First-principles data

compound; case; method; remark; apparent activation energy relative to the gas-phase reactant [eV]
MoO2I2* → MoO2I* + I* on Mo(110) already carrying 8.9 × 10¹⁴ C adatoms/cm²; periodic surface cell of 1.12 square nanometres; r²SCAN+rVV10//rev-vdW-DF2; "the same calculation in rev-vdW-DF2 missed its lab check on clean surfaces' barriers; the layer has a lower arrangement that the search missed; the surface itself rearranges; the layer rearranges into a higher form than its reference, and a lower one may exist; may include a further rebuilding of the surface; the top lies below the separated reactants or products"; -6.87
SiCl2(CH3)2(a) → SiCl2CH3(a) + CH3(a) on the ruthenium (0001) surface; -; RPBE//rev-vdW-DF2; "the path may rise further; only an estimate, as no saddle converged; further bonds break past the saddle"; 0.86